{"compound": "tetragonal Ca2Ir3PdGa4", "space_group": "P-4m2", "method": "DFT (r2SCAN)", "Drude plasma energy ħΩ_p [eV]": 4.05, "Fermi-surface rms average of vF [×10⁵ m/s]": 5.76, "product of resistivity and mean free path [×10⁻¹⁶ Ω m²]": 17.9, "ħω_p,min [eV]": 3.41, "maximum Drude plasma frequency [eV]": 4.33, "figure of merit ρλ along the optimal transport axis [×10⁻¹⁶ Ω m²]": 15.5}
{"compound": "NbWIr6", "space_group": "P-6m2", "method": "DFT (r2SCAN)", "perceptual lightness L*": 81, "a* coordinate in CIELAB color space": 0.00, "b*": -3, "chroma (C*ab)": 3}